When a free-standing (101) film of 6 cation layers cut from polar orthorhombic (Pca21) ZrO2 (polar axis c, 1×2 cell, with 1 × (O²⁻ added on the positive face and O²⁻ taken off on the negative face) per 74 Å² cell) is calculated with PBEsol on r2SCAN+rVV10 geometries (remark: not checked against measurements), the vacuum level of the positively polarized surface relative to the negatively polarized surface is 0.23 eV.